DFT (PBE) run on SrAg2Ga [R-3m] finished: electronic density of states near the Fermi level (within about 0.2 eV) = 0.501 states/eV per atom, average band velocity magnitude at EF = 6.935 10⁵ m/s
DFT (PBEsol) run on Mg4P2Se [P4/mmm] finished: mean atomic volume = 21 A^3/atom
HSE03 run on LiBiHf2O6 [P4/mmm] finished: calculated VBM–CBM gap = 2.9 eV
DFT (PBE) run on yttrium niobate [P-4m2] finished: heat of formation = -3.0 eV atom⁻¹
DFT (PBE) run on CaMg2 [I4/mmm] finished: electronic density of states near the Fermi level (within about 0.2 eV) = 0.550 states/eV per atom
DFT (PBE) run on Hf9Re4Co [P6_3/mmc] finished: a-axis lattice constant = 8.563 Å, lattice parameter c = 8.466 Å
DFT (PBEsol) run on WMoO6 [Imma], +3.6% shear strain between [010] and [001] finished: calculated minimum direct energy gap = 0.167 eV
r2SCAN meta-GGA run on Nb3AsP2 [C2] finished: heat of formation = -1.0 eV atom⁻¹
DFT (PBE) run on CaFCl [P6_3/mmc], +1% biaxial strain in the (11-20) plane finished: calculated minimum direct energy gap = 5.527 eV
DFT-LDA run on SrPbHfTiO6 [Pmmm], +3% biaxial strain in the (001) plane finished: calculated minimum direct energy gap = 2.200 eV
DFT-LDA run on Ge2NI [Pmn2_1] finished: calculated VBM–CBM gap = 0.8 eV
SevenNet-l3i5 (machine-learned potential) run on ScIn2AlO6 [R3] (remark: without LO-TO splitting) finished: highest optical phonon frequency at Γ = 617 cm^-1
PBE+D3(BJ) run on V2O5 [P-1], +1% biaxial strain in the (100) plane (remark: doubtful) finished: electron band mass = 3.20 m₀
r2SCAN meta-GGA run on rock-salt hafnium carbide finished: bulk modulus = 253 GPa; vs lab value: bulk modulus = 241 GPa (298 K)
PET-OMAD-S+D3(BJ) (machine-learned potential) run on Hg4SeTe2S [P1] finished: bulk modulus = 20 GPa
DFT (PBE) run on TaWN2 [P3m1], +2% uniaxial strain along [0001] finished: mean atomic volume = 13 A^3/atom